DFT results

We ran BEEF-vdW on Ag1 Cu1 In1 Sc1 (space group F-43m, cubic) and found that its density of states within about 0.2 eV of the Fermi level is 0.415 states/eV per atom and its mean Fermi velocity is 5.727 10⁵ m/s. We ran PET-OMat-S (machine-learned potential) on Y2AsN (space group P4/mmm) and found that its volume is 20.1 Å³ per atom. We ran PET-OMat-S (machine-learned potential) on Ga5 N3 Sb2 (space group R3m, rhombohedral) and found that its formation energy is -0.16 eV per atom. We ran LDA (VWN) on Cu2Sb (dicopper antimonide) (space group P6_3/mmc, hexagonal) and found that its density of states within about 0.2 eV of the Fermi level is 0.342 states/eV per atom. We ran r2SCAN on Hf1 O3 Zn1 (space group R-3, rhombohedral) and found that its highest zone-centre vibration of the computed cell is 670.1 cm⁻¹. When Cu1 Ga1 Hf2 (space group Fm-3m, cubic) is calculated with PBEsol, the density of states within about 0.2 eV of the Fermi level is 0.316 states/eV per atom, the Drude plasma energy (mean over directions) is 2.315 eV and the resistivity times mean free path, ρλ (mean over directions) is 34.45 10⁻¹⁶ Ω m². When Au1 H5 K2 (space group I4mm, tetragonal) is calculated with r2SCAN, the mean electron effective mass is 0.73 electron masses. We ran HSE06+D3(BJ) on Ga2 S3 Se2 (space group C2/m, monoclinic) and found that its formation energy is -0.50 eV per atom. When Sc1 Zn6 Zr2 (space group P6/mmm, hexagonal) is calculated with PBEsol, the lowest optical phonon at the zone centre (negative if imaginary) is 104.8 cm⁻¹. When rocksalt titanium carbide (space group Fm-3m, cubic) (under uniaxial strain of +0.75% in the [001] direction) is calculated with r2SCAN+rVV10, the resistivity times mean free path, ρλ (along c) is 23.22 10⁻¹⁶ Ω m², the energy relative to the unstrained cell is 0.829 meV/atom and the uniaxial stress, positive in tension is 3.522 GPa. We ran HSE06 on PdAu7 (space group Fm-3m) and found that its density of states within about 0.2 eV of the Fermi level is 0.223 states/eV per atom. We ran MS1 on Au4 Hf1 (space group I4/m, tetragonal) and found that its density of states within about 0.2 eV of the Fermi level is 0.230 states/eV per atom. We ran r2SCAN on In1 Rb1 S2 (space group I4/mcm, tetragonal) and found that its mean electron effective mass is 0.31 electron masses. When Hf1 N6 Ti1 Zr4 (space group P3m1, trigonal) is calculated with PBEsol, the volume is 11.3 Å³ per atom. We ran PET-OMAD-S (machine-learned potential) on As1 P3 Ta2 (space group P1, triclinic) and found that its bulk modulus is 155 GPa. We ran HISS on InNbO4 (indium niobate) (space group C2/m, monoclinic) (cell parameters taken from GaNbO4) and found that its computed smallest direct gap is 6.305 eV. When Ag3Ge (space group Pm-3m) is calculated with vdW-DF3-opt2, the computed band gap is 0.00 eV. We ran MS1 on Nb4CN (space group Cmmm) and found that its formation energy is -0.63 eV per atom. We ran r2SCAN+rVV10 on NiS2 (nickel disulfide) (space group Pnnm, orthorhombic) (cell parameters taken from NiSe2) and found that its density of states within about 0.2 eV of the Fermi level is 0.883 states/eV per atom. We ran WC on Al2 V2 Zn1 (space group P-1, triclinic) (remark: doubtful: it includes the strain energy of another functional's geometry) and found that its energy of mixing from V2Al3 and V2Zn3 in the C2/m structure is 21.9 meV/atom. When Au2 Hg1 Sc1 Si2 (space group Amm2, orthorhombic) is calculated with r2SCAN+SOC, the volume is 18.3 Å³ per atom. We ran PBEsol on Al2 La1 Pt2 (space group I4/mmm, tetragonal) and found that its formation energy is -1.09 eV per atom. We ran LDA on Mg1 Ni2 Zr1 (space group Fm-3m, cubic) and found that its density of states within about 0.2 eV of the Fermi level is 0.677 states/eV per atom and its mean Fermi velocity is 4.681 10⁵ m/s. When Mo3 S5 Te1 (space group Cm, monoclinic) is calculated with GFN1-xTB (tight binding) (remark: doubtful: it relaxed to a cell whose proportions differ from the given one's by over 8%), the volume is 18.3 Å³ per atom.